{"compound": "oxygen vacancy with 2 incorporated hydrogen atoms near the interface of amorphous ZrO2 on amorphous SiO2", "system": "1.2 Å into the amorphous ZrO2 from interface 1", "method": "HSE", "remark": "one site in one model; a metastable level; the passivant doesn't stay bonded at the defect; this method missed its lab check", "transition level above valence band of amorphous ZrO2 (+3/+2) [eV]": 1.98}
{"compound": "interstitial O near the interface of amorphous ZrO2 on amorphous Al2O3", "system": "2.6 Å into the amorphous Al2O3 from interface 2, bonded to 2 Al + 1 O at charge +2, bonded to 3 Al at charge -2", "method": "HSE", "remark": "one site in one model; the defect moves or rebonds away from this site; not converged with the cell's size; its depth differs with its charge; this method missed its lab check", "transition level above valence band of amorphous ZrO2 (0/-2) [eV]": 1.96, "transition level below conduction band of amorphous ZrO2 (0/-2) [eV]": 3.10, "transition level above valence band of amorphous Al2O3 (0/-2) [eV]": 1.66, "transition level below conduction band of amorphous Al2O3 (0/-2) [eV]": 3.78}